DFT results

We ran HSE06-D3(BJ)//r²SCAN+rVV10 on Mo(CO)6 adsorbed on α-cristobalite SiO2(101) surface with 4.9 Cl atoms per nm² (1.63 nm² cell) (remark: not checked against measurements) and found that its adsorption energy of the intact molecule, negative when bound is -0.54 eV.
When an O atom (bonded to 2 In and 2 Zn at 1.98 to 2.36 Å) in amorphous In-Zn-O with In:Zn = 1:2 (defect-free, quenched sample 1) is calculated with LAK on r²SCAN geometries (remark: such values missed their lab check; a learned potential made the glass), the oxygen-17 quadrupolar coupling C_Q is 1.97 MHz.
We ran scalar-relativistic CCSD(T) on a homonuclear pair of neutral krypton atoms in isolation (lowest electronic state found, classical scattering by the repulsive part of the potential, by centre-of-mass energy) (remark: the same calculation in r2SCAN missed its lab check on noble gases' repulsion below 80 eV) and found that its momentum-transfer cross section at 100 eV is 5.18 Å², its momentum-transfer cross section at 300 eV is 2.96 Å² and its momentum-transfer cross section at 1000 eV is 1.51 Å².
When an isolated system of one neutral zinc atom and one neutral thallium atom (lowest electronic state found, head-on collision, by centre-of-mass energy) is calculated with scalar-relativistic Hartree-Fock (remark: not checked against measurements; lacks spin-orbit coupling, which matters here), the minimum internuclear distance at a collision energy of 1 eV is 2.358 angstrom, the minimum internuclear distance at a collision energy of 3 eV is 2.053 angstrom, the minimum internuclear distance at a collision energy of 10 eV is 1.726 angstrom, the minimum internuclear distance at a collision energy of 30 eV is 1.442 angstrom and the minimum internuclear distance at a collision energy of 100 eV is 1.162 angstrom.
We ran ωB97X-D3(BJ) on the gas-phase oxidative addition RhH(CO)3 + HCl → RhH2Cl(CO)3 and found that its Hirshfeld atomic charge on rhodium in reactant 1 is 0.07 e, its reacting Cl-H bond distance in reactant 2 is 1.28 angstrom, its Mayer bond order of the second reactant's reacting chlorine–hydrogen bond is 0.99 and its Hirshfeld (stockholder) charge of chlorine in the second reactant is -0.13 e.
When a B-vacancy complex (Va_C–B_C) in cubic diamond (C) (in its lowest form at each charge) is calculated with r²SCAN, the (0/1-) thermodynamic transition level above the valence band edge is 1.39 eV, the dε(0/-1)/dP, referenced to the VBM is -2 meV/GPa and the linear pressure coefficient of E_CBM − ε(0/-1) is 7 meV/GPa.
When the reaction In-O + H2O → In-OH + H-O of one molecule with one In-O bond in In2O3 (amorphous) (at one 2.07 Å bond picked for a low transition state and for a low product, with the attacked In bonded to 5 O, and the leaving O to 3 In at angles of 90° and 143° to the bond) is calculated with transition-state theory on r²SCAN+rVV10 (remark: not checked against measurements; a learned potential made the glass; other bonds change too; may be several orders of magnitude too high; the search is unsure in glasses with a metal; includes the molecule's move from another atom, where it may react more easily; rough, as the saddle's unstable mode wasn't resolved; the attacked bond doesn't fully break; a higher saddle may lie on the way; no tunnelling or back reaction), the log10(k/s⁻¹) at 25 °C, with the molecule already next to the bond is 11.2.
When H⁻ production by DEA to gas-phase InH2Cl with InHCl as the neutral fragment is calculated with ωB97M-V//ωB97X-D3(BJ) (remark: not checked against measurements), the thermodynamic threshold energy at 0 K is 2.20 eV.
We ran ωB97M-V/SMD//B3LYP-D4 with no outer waters on the aqueous conversion of [In(C6H5O2)(H2O)5]²⁺ (octahedral, singlet, ligand bound by 1 phenolic O, protonated at phenolic O) to [In(C6H5O2)(H2O)4]²⁺ (octahedral, singlet, ligand bound by 1 phenolic O and 1 phenolic OH, protonated at coordinated phenolic O) (balanced by liquid water; ligand, in any protonation state: catecholate) (remark: not checked against measurements) and found that its standard Gibbs energy change at 25 °C is -4.9 kJ/mol.
When H2 adsorbed on OH-terminated amorphous TiO2 (4.1 groups/nm²) with Mo(CO)5* from Mo(CO)6 adsorption (CO given off as the byproduct) (1.46 nm² cell, gas at 10 Pa) is calculated with transition-state theory on rev-vdW-DF2//r²SCAN+rVV10 (remark: not checked against measurements; one patch of a glass that a learned potential made), the log10 of the equilibrium site occupancy (fraction of sites) by the intact molecule at 250 °C, neglecting reactions is -7.5.
When a Si substitutional on Ga (Si_Ga) in ZnInGaO4 (zinc indium gallium oxide) (R3m) (ordered model, charge +1, no free-carrier scattering, 1e20 defects/cm³, averaged over directions) is calculated with PBEsol (partly with r²SCAN force constants) + T-matrix and Boltzmann transport (remark: the same calculation in r2SCAN missed its lab check on dopants that give free carriers; the defect's scattering is probably a little low; the real, disordered material conducts heat much less well), the κph at T = 200 K is 37.5 W/(m·K), the κph at T = 400 K is 15.5 W/(m·K) and the κph at T = 600 K is 9.74 W/(m·K).
We ran r²SCAN on crystalline germanium (Fd-3m) with 2.0×10²⁰ cm⁻³ of aluminum impurities occupying 0.463% of the lattice sites (periodic array of neutral dopants, at the undoped r2SCAN lattice, conduction band edge taken at L) (remark: not checked against measurements) and found that its spin-orbit-induced change in the band-filling energy Ev − EF of the undoped host at equivalent rigid-band hole doping is 0.084 eV.
We ran ωB97M-V//PBE0-D3(BJ) on the gas-phase reaction [BMe2(NEt2)]2 → 2 BMe2(NEt2) (remark: not checked against measurements) and found that its dissociation enthalpy (T = 298 K) is 22.2 kJ/mol, its ΔGr at 298 K and 1 bar is -64 kJ/mol, its ΔGr at 500 K and 1 bar is -117 kJ/mol and its ΔGr at 700 K and 1 bar is -167 kJ/mol.
When the aqueous cleavage of the B-N bond of B(NH2)(OH)-NHB(NH2)2 (a cluster model of boron nitride) by acid hydrolysis with H3O⁺ (3 further explicit waters, etchant at 1 mol/L, associative path) is calculated with ωB97M-V/SMD//B3LYP-D4 (remark: this method missed its lab check), the Gibbs free energy of association of the separated reactants into the reactant complex at 25 °C is -6.8 kJ/mol, the free energy of the B–O bond-forming transition state TS1 relative to the isolated reactants at 25 °C is 16.7 kJ/mol, the relative free energy ΔG of the adduct IM1 at 25 °C (separated reactants taken as zero) is 3.4 kJ/mol, the ΔG(TS2, 2 H transfers) vs. separated reactants at 25 °C is 9.0 kJ/mol, the relative free energy at 25 °C of the adduct formed as the second intermediate, with the sum of the isolated reactants set to zero is -29.6 kJ/mol and the TS3 Gibbs energy vs. free reactants (3 H transfers, 25 °C) is 16.2 kJ/mol.
When polar orthorhombic (Pca21) HfO2 with Sc on 6.25% of the cation sites and F on 3.12% of the anion sites (stress-free, one quasi-random Hf30Sc2O62F2 cell, uniform polarization reversal with oxygen crossing the cation planes, through Pbcm) is calculated with GGA-PBEsol (remark: the same calculation in r2SCAN+rVV10 missed its lab check; real films switch at far lower fields), the intrinsic coercive field from the maximum slope of the switching path, forward is 17.2 MV/cm and the homogeneous-switching coercive field from the path's steepest slope, backward is 17.2 MV/cm.
We ran r²SCAN with HSE06 band edges on an As substitutional on O (As_O) in zircon-type O4SiZr (remark: the host's gap may be too narrow; this method missed its lab check) and found that its (1+/0) thermodynamic transition level above the valence band edge is 3.24 eV, its (1+/0) thermodynamic transition level below the conduction band edge is 3.21 eV, its (0/1-) thermodynamic transition level above the valence band edge is 4.12 eV and its (0/1-) thermodynamic transition level below the conduction band edge is 2.33 eV.
We ran harmonic transition-state theory on RPBE//rev-vdW-DF2 on the reaction CH3OH* + F* → CH3O* + HF* on the Mo(111) surface and found that its log10 of the backward rate constant in site⁻¹ s⁻¹ at 300 °C and unit coverages is 11.7.
When a free-standing (001) film of 6 cation layers cut from polar orthorhombic (Pca21) HfO2 (polar axis c, with 1 H2O taken up on each face and 1 × (H⁺ taken off on the positive face and H⁺ added on the negative face) per 26 Å² cell) is calculated with r²SCAN on r²SCAN+rVV10 geometries (remark: not checked against measurements; sensitive to the arrangement of H), the vacuum-level shift on going from the negatively to the positively polarised face is 1.22 eV.
We ran GGA-PBEsol on diffusion of the Si_Ru-Va_Ru complex in Ru (path: the lowest for long-range travel) (remark: a rival form or path lies close; this method missed its lab check) and found that its lowest principal component of the activation elastic dipole tensor, transition state minus the orientation average of the ground state (positive if the crystal expands) is -2.1 eV, its intermediate principal component of the activation elastic dipole, saddle point minus orientation-averaged ground state (positive if it expands the crystal) is 1.5 eV and its maximum eigenvalue of the elastic dipole difference P_saddle − ⟨Pgs⟩, with ⟨ ⟩ the average over orientations (positive = expansive) is 12.5 eV.
When the gas-phase dissociation TiF4(OMe2) → TiF4 + Me2O is calculated with PBE0-D3(BJ)//ωB97X-D3(BJ) (remark: not checked against measurements), the BDE(0 K) is 0.56 eV.
We ran PBE0-D3(BJ)//ωB97X-D3(BJ) on the gas-phase dissociative ionization e⁻ + PhNO2 → Ph + NO2⁺ + 2 e⁻ (parent molecule: nitrobenzene) and found that its thermodynamic threshold energy at 0 K is 12.72 eV.
When the gas-phase reaction Ru(dmamp)2 → Ru(dmamp) + dmamp (dmamp: 1-dimethylamino-2-methyl-2-propoxo) is calculated with PBE0-D3(BJ) (remark: not checked against measurements; a ground state's spin is unsure), the bond dissociation enthalpy (BDE) at 298 K is 489.1 kJ/mol and the reaction entropy change at 298 K, 1 bar is 233 J/(mol K).
When thermal ALD of RuAl on Al-terminated RuAl(100) from Ru(dmbd)(CO)3, then Al(CH3)3, then H2 (doses: 10 Pa for 2 s then 100 Pa for 10 s then 100 Pa for 10 s, with 5 s purges, dmbd: 2,3-dimethylbutadiene) is calculated with a mean-field microkinetic model on rev-vdW-DF2 (worse than guessing on published processes) (remark: this model missed its lab check; growth from the precursor alone may be false; the model has no sink for the precursor's carbon, so any that stays limits growth; no growth of RuAl, with solid C favoured; that may be false, as this functional puts deposition too far uphill; not yet steady), the net growth per cycle (GPC) of Al at 200 °C is 0.014 atoms/nm² and the net growth per cycle (GPC) of Ru at 200 °C is 0.00 atoms/nm².
When wz-AlN:B,Lu with 4.17% B and 4.17% Lu as percentages of all cation sites (stress-free, one quasi-random Al44B2Lu2N48 cell, single domain) is calculated with HSE (remark: the same calculation in r2SCAN+rVV10 missed its lab check), the d33 is 5.8 pm/V, the d31 is -2.4 pm/V, the d15 is -2.6 pm/V and the piezoelectric strain coefficient d33,f of a laterally clamped film, along c is 4.24 pm/V.
We ran r²SCAN+rVV10 on an individual F atom on an uncovered TiN(100) substrate (remark: not checked against measurements; the program warned about an electronic state) and found that its atomic adsorption energy with respect to the isolated atom (negative means binding) is -5.539 eV.
When the reactant-complex minimum on the gas-phase potential energy surface for the oxidative addition Ru(CH2CHCH2)2 + SiH2Cl2 → RuH(CH2CHCH2)2(SiHCl2) (singlet) is calculated with ωB97X-D3(BJ), the entropy minus the summed entropies of the isolated reactants, all at 1 bar and 298 K is -185.4 J/(mol K), the internuclear distance R(Ru–Cl) of the additional bond between the two reactant fragments is 2.33 angstrom, the Ru-Cl Mayer bond order (extra bond between the reactants) is 0.82, the internuclear distance R(C–Si) of the additional bond between the two reactant fragments is 2.68 angstrom, the C-Si Mayer bond order (extra bond between the reactants) is 0.13 and the Hirshfeld group charge Q of the atoms originating from the first reactant is 0.38 e.
We ran ωB97M-V//ωB97X-D3(BJ) on gaseous Zr(NH2)⁺ (triplet, cation of: amidozirconium) (remark: the singlet is spin-contaminated, so the true gap is probably about twice this) and found that its singlet energy relative to the triplet (without ZPE) is 0.21 eV.
When the gas-phase dissociative ionization e⁻ + SiCl3(NEt2) → SiCl3⁺ + NEt2 + 2 e⁻ is calculated with PBE0-D3(BJ)//ωB97X-D3(BJ) (remark: not checked against measurements), the thermodynamic threshold energy at 0 K is 11.89 eV.
We ran GGA-PBEsol on w-ZnO:Mg with Mg at 25% of cation sites (stress-free, one quasi-random Zn36Mg12O48 cell, single domain) (remark: the same calculation in r2SCAN+rVV10 missed its lab check) and found that its d33 is 13.7 pm/V, its d31 is -6.5 pm/V, its d15 is -12.2 pm/V and its piezoelectric strain coefficient d33,f of a laterally clamped film, along c is 6.79 pm/V.
When the bimolecular gas-phase insertion step SiH2 + Ta(CH3)3Cl2 → Ta(SiH2CH3)(CH3)2Cl2 is calculated with CCSD(T)//ωB97X-D3(BJ) (remark: the same calculation in ωB97M-V missed its lab check on transition metals' reaction enthalpies), the ΔHr(T = 298 K) is -224.1 kJ/mol.
When one boron atom incorporated on the aluminum sublattice of CoAl at 2.1 Å below the Al/Co-terminated (110) face is calculated with rev-vdW-DF2, the Δz of B from the topmost clean-surface atoms (positive outward) is -2.24 angstrom, the B displacement from the ideal lattice site is 0.12 angstrom, the B–Co nearest-neighbour distance is 2.13 angstrom, the B Bader charge is -0.24 e and the max. host atom displacement is 0.36 angstrom.
When an interstitial B atom (B_i) in TiSi (titanium silicide) (Pnma) (under 1 bar each of B2H6 and H2, if no compound forms) is calculated with RPBE on rescaled r²SCAN geometries (remark: not checked against measurements; beyond the dilute limit, so only a formal value), the base-10 logarithm of the solid solubility of boron at 800 °C in atoms per matrix atom is -1.1.